{"formula": "Zn(C₆H₅N₃)(H₂O)₅²⁺ (aq)", "case": "octahedral, singlet, ligand bound by 1 ring N, protonated at ring N; ligand, in any protonation state: benzotriazole", "xc": "B3LYP-D4/C-PCM with no outer waters", "maximum harmonic frequency ω_max [cm⁻¹]": 3828}
{"formula": "aqueous-phase [AsCl₂(OH)]", "case": "trigonal pyramidal, S = 0", "xc": "B3LYP-D4/C-PCM with no outer waters", "maximum harmonic frequency ω_max [cm⁻¹]": 3715}
{"formula": "aqueous-phase [TiO(C₇H₃NO₄)(H₂O)₃]", "case": "pentagonal bipyramidal, singlet, ligand bound by 2 carboxyl O and 1 ring N; ligand, in any protonation state: dipicolinate", "xc": "B3LYP-D4/C-PCM with no outer waters", "maximum harmonic frequency ω_max [cm⁻¹]": 3838}
{"formula": "[GeCl₃(OH)₃]²⁻ in aqueous solution", "case": "singlet state, octahedral geometry", "xc": "B3LYP-D4/C-PCM with no outer waters", "maximum harmonic frequency ω_max [cm⁻¹]": 3791}
{"formula": "Pt(H₂O)₄²⁺ (aq)", "case": "square planar, spin multiplicity 1", "xc": "B3LYP-D4/C-PCM with no outer waters", "maximum harmonic frequency ω_max [cm⁻¹]": 3750}
{"formula": "TeO(C₂O₄)(OH)₃⁻ (aq)", "case": "distorted octahedral, singlet, ligand bound by 2 carboxyl O; ligand, in any protonation state: oxalate", "xc": "B3LYP-D4/C-PCM with no outer waters", "maximum harmonic frequency ω_max [cm⁻¹]": 3720}
{"formula": "aqueous [In(NH3)4(H2O)2]³⁺", "case": "octahedral, singlet", "xc": "B3LYP-D4/C-PCM with no outer waters", "maximum harmonic frequency ω_max [cm⁻¹]": 3810}
{"formula": "aqueous [Fe(C2H6O7P2)(H2O)4]", "case": "octahedral, quintet, ligand bound by 2 phosphoryl O, protonated at alcohol O and phosphoryl O ×2; ligand, in any protonation state: 1-hydroxyethane-1,1-diphosphonate", "xc": "B3LYP-D4/C-PCM with no outer waters", "maximum harmonic frequency ω_max [cm⁻¹]": 3836}
{"formula": "aqueous-phase [Co(C₄H₄O₄)(H₂O)₅]", "case": "octahedral, quartet, ligand bound by 1 carboxyl O; ligand, in any protonation state: succinate", "xc": "B3LYP-D4/C-PCM with no outer waters", "maximum harmonic frequency ω_max [cm⁻¹]": 3828}
{"formula": "[VOF₂(HF)(H₂O)₂]⁺ in aqueous solution", "case": "distorted octahedral coordination, spin singlet", "xc": "B3LYP-D4/C-PCM with no outer waters", "maximum harmonic frequency ω_max [cm⁻¹]": 3841}
{"formula": "[Ag(NH₃)₄]⁺ in aqueous solution", "case": "tetrahedral coordination, spin singlet", "xc": "B3LYP-D4/C-PCM with no outer waters", "maximum harmonic frequency ω_max [cm⁻¹]": 3583}
{"formula": "aqueous [MoOF4(OH)]²⁻", "case": "octahedral, doublet", "xc": "B3LYP-D4/C-PCM with no outer waters", "maximum harmonic frequency ω_max [cm⁻¹]": 3768}
{"formula": "[MoF₆]³⁻ dissolved in water", "case": "octahedral, spin multiplicity 4", "xc": "B3LYP-D4/C-PCM with no outer waters", "maximum harmonic frequency ω_max [cm⁻¹]": 466}
{"formula": "solute N₂H₄ in liquid H2O", "case": "singlet; ligand, in any protonation state: hydrazine", "xc": "B3LYP-D4/C-PCM with no outer waters", "maximum harmonic frequency ω_max [cm⁻¹]": 3555}
{"formula": "aqueous-phase [WOF₃(OH)(H₂O)]", "case": "distorted octahedral coordination, spin singlet", "xc": "B3LYP-D4/C-PCM with no outer waters", "maximum harmonic frequency ω_max [cm⁻¹]": 3807}
{"formula": "aqueous [Co(CHN4)(H2O)5]⁺", "case": "octahedral, quartet, ligand bound by 1 ring N; ligand, in any protonation state: tetrazolate", "xc": "B3LYP-D4/C-PCM with no outer waters", "maximum harmonic frequency ω_max [cm⁻¹]": 3827}
{"formula": "aqueous [Ce(H2PO4)(H2O)8]³⁺", "case": "tricapped trigonal prismatic, singlet, ligand bound by 1 phosphoryl O, protonated at phosphoryl O ×2; ligand, in any protonation state: phosphate", "xc": "B3LYP-D4/C-PCM with no outer waters", "maximum harmonic frequency ω_max [cm⁻¹]": 3820}
{"formula": "Mn(NH₃)₅(H₂O)²⁺ (aq)", "case": "octahedral structure, 2S + 1 = 6", "xc": "B3LYP-D4/C-PCM with no outer waters", "maximum harmonic frequency ω_max [cm⁻¹]": 3836}
{"formula": "aqueous-phase [Ni(H₃SiO₄)(OH)(H₂O)₄]", "case": "octahedral, triplet, ligand bound by 1 O, protonated at O ×3; ligand, in any protonation state: silicate", "xc": "B3LYP-D4/C-PCM with no outer waters", "maximum harmonic frequency ω_max [cm⁻¹]": 3828}
{"formula": "[TaOF(OH)₄]²⁻ in aqueous solution", "case": "singlet state, octahedral geometry", "xc": "B3LYP-D4/C-PCM with no outer waters", "maximum harmonic frequency ω_max [cm⁻¹]": 3822}
{"formula": "aqueous [Cu(C3H6NO2)(H2O)4]⁺", "case": "octahedral, doublet, ligand bound by 1 amine N and 1 carboxyl O; ligand, in any protonation state: β-alaninate", "xc": "B3LYP-D4/C-PCM with no outer waters", "maximum harmonic frequency ω_max [cm⁻¹]": 3844}
{"formula": "aqueous [Ti(C6H5O7)(OH)3]²⁻", "case": "distorted octahedral, singlet, ligand bound by 1 alcohol O and 2 carboxyl O, protonated at carboxyl O; ligand, in any protonation state: citrate", "xc": "B3LYP-D4/C-PCM with no outer waters", "maximum harmonic frequency ω_max [cm⁻¹]": 3813}
{"formula": "[Zn(C₄H₅O₆)(H₂O)₄]⁺ in aqueous solution", "case": "octahedral, singlet, ligand bound by 1 alcohol OH and 1 carboxyl O, protonated at alcohol O, carboxyl O and coordinated alcohol O; ligand, in any protonation state: L-tartrate", "xc": "B3LYP-D4/C-PCM with no outer waters", "maximum harmonic frequency ω_max [cm⁻¹]": 3826}
{"formula": "[Ga(C₃H₂O₄)(H₂O)₄]⁺ in aqueous solution", "case": "octahedral, singlet, ligand bound by 2 carboxyl O; ligand, in any protonation state: malonate", "xc": "B3LYP-D4/C-PCM with no outer waters", "maximum harmonic frequency ω_max [cm⁻¹]": 3796}
{"formula": "aqueous-phase [MoO₂(C₂O₄)(H₂O)₂]", "case": "distorted octahedral, singlet, ligand bound by 2 carboxyl O; ligand, in any protonation state: oxalate", "xc": "B3LYP-D4/C-PCM with no outer waters", "maximum harmonic frequency ω_max [cm⁻¹]": 3824}
{"formula": "aqueous-phase [Nb(O₂)₂(OH)(H₂O)₃]", "case": "distorted dodecahedral, singlet, ligand bound by 4 O; ligand, in any protonation state: peroxide", "xc": "B3LYP-D4/C-PCM with no outer waters", "maximum harmonic frequency ω_max [cm⁻¹]": 3820}
{"formula": "aqueous [MoO2(C4H4O5)(H2O)2]", "case": "distorted octahedral, singlet, ligand bound by 1 alcohol O and 1 carboxyl O, protonated at carboxyl O; ligand, in any protonation state: L-malate", "xc": "B3LYP-D4/C-PCM with no outer waters", "maximum harmonic frequency ω_max [cm⁻¹]": 3792}
{"formula": "aqueous [Co(C6H4N3)(H2O)5]²⁺", "case": "octahedral, quintet, ligand bound by 1 ring N; ligand, in any protonation state: benzotriazole", "xc": "B3LYP-D4/C-PCM with no outer waters", "remark": "a ligand is largely a radical, so the oxidation state is only formal", "maximum harmonic frequency ω_max [cm⁻¹]": 3827}
{"formula": "aqueous-phase [Ag(C₂H₃O₂)(H₂O)₂]", "case": "distorted T-shaped, singlet, ligand bound by 1 carboxyl O; ligand, in any protonation state: acetate", "xc": "B3LYP-D4/C-PCM with no outer waters", "maximum harmonic frequency ω_max [cm⁻¹]": 3843}
{"formula": "Cu(NH₃)₃(H₂O)₂²⁺ (aq)", "case": "square pyramidal, doublet", "xc": "B3LYP-D4/C-PCM with no outer waters", "maximum harmonic frequency ω_max [cm⁻¹]": 3836}
{"formula": "Ru(NH₃)₂(H₂O)₄²⁺ (aq)", "case": "singlet state, octahedral geometry", "xc": "B3LYP-D4/C-PCM with no outer waters", "maximum harmonic frequency ω_max [cm⁻¹]": 3812}
{"formula": "aqueous-phase [Ti(H₂NSO₃)(OH)₃(H₂O)₂]", "case": "distorted octahedral, singlet, ligand bound by 1 amide N; ligand, in any protonation state: sulfamate", "xc": "B3LYP-D4/C-PCM with no outer waters", "maximum harmonic frequency ω_max [cm⁻¹]": 3824}